PET-OMAD-S (machine-learned potential) predicts that a neutral Pd vacancy (VPd) (site 4 of 4) in Mg2TaPd9 [P4/mmm] (24-atom cell, μ_i = μ_i(pure element)) has a formation energy E_f of 2.00 eV. r2SCAN+rVV10 gives Ti3Ni2Al [P4/mmm] a volume of 14.2 Å3/atom. PBEsol+D3(BJ) predicts that Sn substituting for Sb in In4P2AsSb [P-4m2] (1 in 4) (remark: doubtful) has a cell spin magnetic moment of 0.241 μB and a maximum local spin moment of 0.074 μB. r2SCAN+rVV10 predicts that a Ga-for-Al substitution (GaAl) in HfFePtAl [F-43m] (on 1 of 8 sublattice sites) has a substitutional energy of 0.51 eV. PBEsol gives RhPdAs (10-10) [P-62m] (film thickness 5.6 Å) a density of states within about 0.2 eV of the Fermi energy of 0.444 states/eV per atom. PBEsol gives ZnGeSbAs [I212121] a polycrystalline transverse sound velocity of 2.389 km s⁻¹ and a Debye temperature from elastic constants of 270.0 K. PBEsol predicts that K2RbAg3O6 [P2/m] has a directionally averaged hole effective mass (harmonic mean) of 1.607 mₑ, a Hill-averaged shear modulus G_H of 21.77 GPa, a VRH Young's modulus of 57.04 GPa, a largest normal-mode wavenumber at the simulation cell's Brillouin-zone center of 574.1 cm⁻¹, a ΔE_mix vs. Pmmm RbAgO2 and Pmmm KAgO2 of 2.127 meV atom⁻¹ and a ν (Hill average) of 0.310. r2SCAN gives Si substituting for Mn in MnB2 [P6/mmm] (1 in 8) (remark: not the ground state) a density of states within about 0.4 eV of the Fermi energy of 0.351 states/eV per atom, a spin polarization P close to the Fermi level of 51.58 %, a cell spin magnetic moment of 21.73 μB and a maximum local spin moment of 3.165 μB.